First-principles data

Compound; Case; Functional; Remark; ¹¹⁵In NMR quadrupolar coupling parameter C_Q [MHz]; Asymmetry parameter of the nuclear quadrupole interaction
underdense amorphous InGaZnO4 of density 4.75 g/cm³; "In atom (with a share of the trapped electrons; neighbours O at 2.28 and 2.30 Å; nearest metal Zn at 3.41 Å; 3.56 Å from the defect) at interstitial H (charge -1; as a hydroxyl; nearest metals Ga at 2.3 Å, In at 2.6 Å, Zn at 3.0 Å, Ga at 3.1 Å and In at 3.1 Å)"; LAK on r2SCAN geometries; "such values missed their lab check, which had only other elements; a learned potential made the glass; metals trap two of the electrons, and in HSE06 such forms are almost never as stable as charge +1"; 291; 0.25